Simulation summary

Compound  Space group  Functional  Result
Mg3Ta2O8  No. 15  DFT (r2SCAN)  calculated density 5.84 g/cc; energy above the convex hull of competing phases 57 meV/atom; cohesive energy of the solid 6.42 eV per atom
Au3Bi5Sb  No. 157  DFT (r2SCAN)  bulk modulus B_0 46 GPa